Computed values

compound  space group  system  theory  remark  energy of formation [eV]
rutile TiO2  P42/mnm, #136  neutral H at an interstitial site (H_i), 24-atom host supercell, O-rich regime  DFT-LDA  doubtful: it includes the strain energy of another functional's geometry  -0.3
Ta4Nb2CN5  Pm, #6  neutral N-site vacancy (V_N) (site 3 of 5), 24-atom cell, μi = μi(pure element)  SevenNet-0 (machine-learned potential)  -  1.8
NiAs-type PtSb  -  neutral Sb self-interstitial (Sb_i), 32-atom host supercell, Sb-rich regime  GGA-PBE  -  3.5
NaLiTaNbO6  C2  neutral Cu interstitial, 30-atom cell, from the pure elements  r²SCAN  doubtful: it includes the strain energy of another functional's geometry  2.6
Pt2Si  I4/mmm, #139  neutral antisite Si on the Pt sublattice (Si_Pt), 24-atom host supercell, Si-rich regime  GGA-PBEsol  -  1.0
CsCl-type AuMg  -  neutral Mg-site vacancy (V_Mg), 32-atom host supercell, Au-rich regime  GGA-PBE  doubtful  0.5
ordered Sn0.1Ge0.6Si0.3  R3m, #160  neutral antisite Sn on the Ge sublattice (Sn_Ge) (site 6 of 6), 30-atom cell, μi = μi(pure element)  GGA-PBE  doubtful: it relaxed to a cell whose proportions differ from the given one's by over 8%  0.2
CuAu-ordered GaP0.5As0.5  -  neutral As-site vacancy (V_As), (001) biaxial strain ε = +1%, 32-atom cell, relative to the pure elements  MACE-MPA-0+D3(BJ) (machine-learned potential)  -  2.8
WMoS2Se2  P3m1, #156  neutral S-site vacancy (V_S) (next to 3 W), (0001) biaxial strain ε = -1.5%, 24-atom cell, relative to the pure elements  rVV10  -  2.9
WNbS2Se2  P3m1, #156  neutral Li at an interstitial site (Li_i), 24-atom cell, μi = μi(pure element)  PBE+D3(BJ)  -  -2.2
BaSrTa2O6  P4/mmm, #123  neutral Ta-site vacancy (V_Ta), 30-atom cell, μi = μi(pure element)  r²SCAN  -  0.3
NbMoSe4  P-6m2  neutral Mo-on-Nb antisite, 24-atom cell, from the pure elements  PBE+D3(BJ)  -  0.5
Zn3Ta2O8  C2/c, #15  neutral O-site vacancy (V_O) (site 4 of 4), 26-atom cell, μi = μi(pure element)  GGA-PBE  doubtful: it includes the strain energy of another functional's geometry  4.8
InGaSeTe  -  neutral In-site vacancy (V_In) in a sheet, 36-atom cell, μi = μi(pure element)  GGA-PBEsol  -  2.0
Sn2ZrPtS4Se4  -  neutral Sn-site vacancy (V_Sn) in a sheet, 36-atom cell, μi = μi(pure element)  r²SCAN  -  3.6
CrOBr  Pmmn, #59  neutral Br-site vacancy (V_Br), 24-atom cell, μi = μi(pure element)  rev-vdW-DF2  -  2.5
MgHgZnTe3  P3m1, #156  neutral antisite Mg on the Zn sublattice (Mg_Zn), 24-atom cell, μi = μi(pure element)  DFT-LDA  doubtful: it includes the strain energy of another functional's geometry  -1.1
ordered Si0.5Ge0.5  C2/m, #12  neutral Ge-site vacancy (V_Ge) (site 2 of 3), 36-atom host supercell, Ge-rich regime  GGA-PBEsol  -  3.1
Si4GeC3  P-43m, #215  neutral antisite C on the Ge sublattice (C_Ge), 32-atom cell, μi = μi(pure element)  GGA-PBEsol  -  -3.0
MnBi2Te4  R-3m, #166  neutral antisite Bi on the Te sublattice (Bi_Te) (next to 3 Bi), 28-atom cell, μi = μi(pure element)  DFT-LDA  doubtful: it includes the strain energy of another functional's geometry  0.5
GeSi5N8  Pm  neutral Li interstitial, 28-atom cell, from the pure elements  GGA-PBEsol  -  1.8
SnPtS2Se2  P-3m1, #164  neutral S self-interstitial (S_i), 24-atom cell, μi = μi(pure element)  PET-OMat-S (machine-learned potential)  doubtful: it includes the strain energy of another functional's geometry  2.3
TiSi5C6  P3m1, #156  neutral antisite Si on the C sublattice (Si_C) (site 4 of 6), 48-atom cell, μi = μi(pure element)  r²SCAN  doubtful: it includes the strain energy of another functional's geometry  4.6
SiC  C2, #5  neutral Si-site vacancy (V_Si) (site 2 of 3), 30-atom host supercell, C-rich regime  GGA-PBEsol  -  0.3